[DFT-r2SCAN] Pd₂InSi in Pmmn: plasma frequency ωp = 5.62 eV, Fermi velocity vF (rms) = 8.68 ×10⁵ m/s, resistivity–mean free path product (ρλ) = 14.1 ×10⁻¹⁶ Ω m², ωp,min = 4.72 eV, max. plasma freq. = 6.26 eV, ρλ product along the best axis = 12.2 ×10⁻¹⁶ Ω m²
[DFT-r2SCAN] Y₂MgIr₃Si₄ in P4̄m2: plasma frequency ωp = 4.32 eV, Fermi velocity vF (rms) = 5.44 ×10⁵ m/s, resistivity–mean free path product (ρλ) = 14.9 ×10⁻¹⁶ Ω m², ωp,min = 2.72 eV, max. plasma freq. = 4.93 eV, ρλ product along the best axis = 11.6 ×10⁻¹⁶ Ω m²
[DFT-r2SCAN] Sr₃Zn₄Sn₂ in C2/m: plasma frequency ωp = 3.19 eV, Fermi velocity vF (rms) = 5.34 ×10⁵ m/s, resistivity–mean free path product (ρλ) = 28.1 ×10⁻¹⁶ Ω m², ωp,min = 2.51 eV, max. plasma freq. = 3.61 eV, ρλ product along the best axis = 20.6 ×10⁻¹⁶ Ω m²
[DFT-r2SCAN] Eu2Cu6P5 in I4/mmm: plasma frequency ωp = 2.83 eV, Fermi velocity vF (rms) = 4.61 ×10⁵ m/s, resistivity–mean free path product (ρλ) = 30.2 ×10⁻¹⁶ Ω m², ωp,min = 2.14 eV, max. plasma freq. = 3.12 eV, ρλ product along the best axis = 25.4 ×10⁻¹⁶ Ω m²
[r2SCAN+rVV10] NbV₂S₆ in C2/m: plasma frequency ωp = 1.90 eV, Fermi velocity vF (rms) = 2.48 ×10⁵ m/s, resistivity–mean free path product (ρλ) = 40.3 ×10⁻¹⁶ Ω m², ωp,min = 0.84 eV, max. plasma freq. = 2.61 eV, ρλ product along the best axis = 24.5 ×10⁻¹⁶ Ω m²
[r2SCAN+rVV10] Y₃SnTe₂ in Immm: plasma frequency ωp = 3.74 eV, Fermi velocity vF (rms) = 7.22 ×10⁵ m/s, resistivity–mean free path product (ρλ) = 25.6 ×10⁻¹⁶ Ω m², ωp,min = 3.55 eV, max. plasma freq. = 3.96 eV, ρλ product along the best axis = 23.5 ×10⁻¹⁶ Ω m²
[DFT-r2SCAN] Mg₅Zn₂Sn in I4/mcm: plasma frequency ωp = 5.14 eV, Fermi velocity vF (rms) = 7.58 ×10⁵ m/s, resistivity–mean free path product (ρλ) = 15.4 ×10⁻¹⁶ Ω m², ωp,min = 5.01 eV, max. plasma freq. = 5.38 eV, ρλ product along the best axis = 14.5 ×10⁻¹⁶ Ω m²
[DFT-r2SCAN] Ta₄Mo₃Pt in Pmmm: plasma frequency ωp = 4.65 eV, Fermi velocity vF (rms) = 5.26 ×10⁵ m/s, resistivity–mean free path product (ρλ) = 13.0 ×10⁻¹⁶ Ω m², ωp,min = 4.56 eV, max. plasma freq. = 4.75 eV, ρλ product along the best axis = 12.6 ×10⁻¹⁶ Ω m²
[DFT-r2SCAN] CoNiPd₄ in C2/m: plasma frequency ωp = 4.67 eV, Fermi velocity vF (rms) = 4.40 ×10⁵ m/s, resistivity–mean free path product (ρλ) = 11.3 ×10⁻¹⁶ Ω m², ωp,min = 2.69 eV, max. plasma freq. = 6.08 eV, ρλ product along the best axis = 6.74 ×10⁻¹⁶ Ω m²
[DFT-r2SCAN] Nb2RuAu in P4/mmm: plasma frequency ωp = 5.61 eV, Fermi velocity vF (rms) = 4.79 ×10⁵ m/s, resistivity–mean free path product (ρλ) = 8.26 ×10⁻¹⁶ Ω m², ωp,min = 4.13 eV, max. plasma freq. = 6.22 eV, ρλ product along the best axis = 6.67 ×10⁻¹⁶ Ω m²
[DFT-r2SCAN] CaY₃S₄ in Pmmm: plasma frequency ωp = 4.89 eV, Fermi velocity vF (rms) = 7.49 ×10⁵ m/s, resistivity–mean free path product (ρλ) = 16.2 ×10⁻¹⁶ Ω m², ωp,min = 3.16 eV, max. plasma freq. = 5.96 eV, ρλ product along the best axis = 11.6 ×10⁻¹⁶ Ω m²
[DFT-r2SCAN] Ca4RhAg in P4/mmm: plasma frequency ωp = 2.97 eV, Fermi velocity vF (rms) = 5.28 ×10⁵ m/s, resistivity–mean free path product (ρλ) = 30.1 ×10⁻¹⁶ Ω m², ωp,min = 2.88 eV, max. plasma freq. = 3.01 eV, ρλ product along the best axis = 29.3 ×10⁻¹⁶ Ω m²
[DFT-r2SCAN] Y3Ag2Al7 in R-3m: plasma frequency ωp = 3.61 eV, Fermi velocity vF (rms) = 5.30 ×10⁵ m/s, resistivity–mean free path product (ρλ) = 21.5 ×10⁻¹⁶ Ω m², ωp,min = 3.32 eV, max. plasma freq. = 3.75 eV, ρλ product along the best axis = 19.9 ×10⁻¹⁶ Ω m²
[DFT-r2SCAN] Sc₃OsC₃ in Cmcm: plasma frequency ωp = 2.69 eV, Fermi velocity vF (rms) = 2.66 ×10⁵ m/s, resistivity–mean free path product (ρλ) = 19.2 ×10⁻¹⁶ Ω m², ωp,min = 2.01 eV, max. plasma freq. = 3.37 eV, ρλ product along the best axis = 12.3 ×10⁻¹⁶ Ω m²
[DFT-r2SCAN] Ag₃IF₃ in C2/m: plasma frequency ωp = 2.08 eV, Fermi velocity vF (rms) = 2.09 ×10⁵ m/s, resistivity–mean free path product (ρλ) = 28.5 ×10⁻¹⁶ Ω m², ωp,min = 0.33 eV, max. plasma freq. = 3.37 eV, ρλ product along the best axis = 12.1 ×10⁻¹⁶ Ω m²
[DFT-r2SCAN] Cr₃Rh₃S₈ in P1̄: plasma frequency ωp = 1.46 eV, Fermi velocity vF (rms) = 2.12 ×10⁵ m/s, resistivity–mean free path product (ρλ) = 52.9 ×10⁻¹⁶ Ω m², ωp,min = 0.98 eV, max. plasma freq. = 1.86 eV, ρλ product along the best axis = 36.8 ×10⁻¹⁶ Ω m²
[DFT-r2SCAN] Sc₆As₂P₃Te in C2/m: plasma frequency ωp = 3.15 eV, Fermi velocity vF (rms) = 6.33 ×10⁵ m/s, resistivity–mean free path product (ρλ) = 32.3 ×10⁻¹⁶ Ω m², ωp,min = 2.74 eV, max. plasma freq. = 3.54 eV, ρλ product along the best axis = 26.7 ×10⁻¹⁶ Ω m²
[r2SCAN+rVV10] Sr2CaIn2Bi4 in C2/m: plasma frequency ωp = 3.09 eV, Fermi velocity vF (rms) = 6.53 ×10⁵ m/s, resistivity–mean free path product (ρλ) = 38.0 ×10⁻¹⁶ Ω m², ωp,min = 1.41 eV, max. plasma freq. = 3.90 eV, ρλ product along the best axis = 25.8 ×10⁻¹⁶ Ω m²
[DFT-r2SCAN] TiV2Mo3B4 in Amm2: plasma frequency ωp = 3.23 eV, Fermi velocity vF (rms) = 3.91 ×10⁵ m/s, resistivity–mean free path product (ρλ) = 19.4 ×10⁻¹⁶ Ω m², ωp,min = 3.09 eV, max. plasma freq. = 3.36 eV, ρλ product along the best axis = 17.2 ×10⁻¹⁶ Ω m²
[DFT-r2SCAN] Sc₃Ni₄Ge₄ in Immm: plasma frequency ωp = 3.51 eV, Fermi velocity vF (rms) = 3.94 ×10⁵ m/s, resistivity–mean free path product (ρλ) = 16.6 ×10⁻¹⁶ Ω m², ωp,min = 1.97 eV, max. plasma freq. = 4.87 eV, ρλ product along the best axis = 8.93 ×10⁻¹⁶ Ω m²
[DFT-r2SCAN] NbWNi₆ in Pmm2: plasma frequency ωp = 3.26 eV, Fermi velocity vF (rms) = 2.90 ×10⁵ m/s, resistivity–mean free path product (ρλ) = 14.7 ×10⁻¹⁶ Ω m², ωp,min = 2.36 eV, max. plasma freq. = 4.24 eV, ρλ product along the best axis = 9.03 ×10⁻¹⁶ Ω m²
[DFT-r2SCAN] Cu₁₂AuGa₃ in P4/mmm: plasma frequency ωp = 7.35 eV, Fermi velocity vF (rms) = 9.52 ×10⁵ m/s, resistivity–mean free path product (ρλ) = 8.99 ×10⁻¹⁶ Ω m², ωp,min = 6.88 eV, max. plasma freq. = 7.57 eV, ρλ product along the best axis = 8.42 ×10⁻¹⁶ Ω m²
[DFT-r2SCAN] LaHf2Ni9 in R-3m: plasma frequency ωp = 2.51 eV, Fermi velocity vF (rms) = 2.02 ×10⁵ m/s, resistivity–mean free path product (ρλ) = 17.9 ×10⁻¹⁶ Ω m², ωp,min = 2.50 eV, max. plasma freq. = 2.51 eV, ρλ product along the best axis = 17.7 ×10⁻¹⁶ Ω m²
[DFT-r2SCAN] Pd₅BiSe in P4/mmm: plasma frequency ωp = 4.20 eV, Fermi velocity vF (rms) = 4.57 ×10⁵ m/s, resistivity–mean free path product (ρλ) = 13.5 ×10⁻¹⁶ Ω m², ωp,min = 3.98 eV, max. plasma freq. = 4.31 eV, ρλ product along the best axis = 12.5 ×10⁻¹⁶ Ω m²
[DFT-r2SCAN] Mn₃Pd₄Ga in I4/mmm: plasma frequency ωp = 3.88 eV, Fermi velocity vF (rms) = 5.29 ×10⁵ m/s, resistivity–mean free path product (ρλ) = 18.6 ×10⁻¹⁶ Ω m², ωp,min = 3.60 eV, max. plasma freq. = 4.02 eV, ρλ product along the best axis = 18.4 ×10⁻¹⁶ Ω m²
[DFT-r2SCAN] La₂CSe in R3̄m: plasma frequency ωp = 0.34 eV, Fermi velocity vF (rms) = 2.15 ×10⁵ m/s, ωp,min = 0.32 eV, max. plasma freq. = 0.34 eV
[DFT-r2SCAN] SmRu₄B₄ in I4₁/acd: plasma frequency ωp = 2.31 eV, Fermi velocity vF (rms) = 1.69 ×10⁵ m/s, resistivity–mean free path product (ρλ) = 16.8 ×10⁻¹⁶ Ω m², ωp,min = 1.75 eV, max. plasma freq. = 2.54 eV, ρλ product along the best axis = 14.0 ×10⁻¹⁶ Ω m²
[DFT-r2SCAN] Sc₃HfCu₂ in P4/mmm: plasma frequency ωp = 3.23 eV, Fermi velocity vF (rms) = 3.14 ×10⁵ m/s, resistivity–mean free path product (ρλ) = 16.3 ×10⁻¹⁶ Ω m², ωp,min = 2.30 eV, max. plasma freq. = 3.61 eV, ρλ product along the best axis = 13.5 ×10⁻¹⁶ Ω m²
[DFT-r2SCAN] Mg₅IrPd₄ in P4/mmm: plasma frequency ωp = 5.37 eV, Fermi velocity vF (rms) = 7.94 ×10⁵ m/s, resistivity–mean free path product (ρλ) = 14.6 ×10⁻¹⁶ Ω m², ωp,min = 5.01 eV, max. plasma freq. = 5.55 eV, ρλ product along the best axis = 13.0 ×10⁻¹⁶ Ω m²
[DFT-r2SCAN] YNi₄Sb₂ in P4₂/mnm: plasma frequency ωp = 2.85 eV, Fermi velocity vF (rms) = 2.72 ×10⁵ m/s, resistivity–mean free path product (ρλ) = 18.5 ×10⁻¹⁶ Ω m², ωp,min = 2.41 eV, max. plasma freq. = 3.57 eV, ρλ product along the best axis = 12.7 ×10⁻¹⁶ Ω m²
[DFT-r2SCAN] Ta₇Co₆ in R3̄m: plasma frequency ωp = 2.62 eV, Fermi velocity vF (rms) = 1.97 ×10⁵ m/s, resistivity–mean free path product (ρλ) = 15.3 ×10⁻¹⁶ Ω m², ωp,min = 2.25 eV, max. plasma freq. = 2.78 eV, ρλ product along the best axis = 13.8 ×10⁻¹⁶ Ω m²
[DFT-r2SCAN] U₃Ni₄P₄ in Immm: plasma frequency ωp = 1.67 eV, Fermi velocity vF (rms) = 1.33 ×10⁵ m/s, resistivity–mean free path product (ρλ) = 25.9 ×10⁻¹⁶ Ω m², ωp,min = 1.45 eV, max. plasma freq. = 1.83 eV, ρλ product along the best axis = 23.2 ×10⁻¹⁶ Ω m²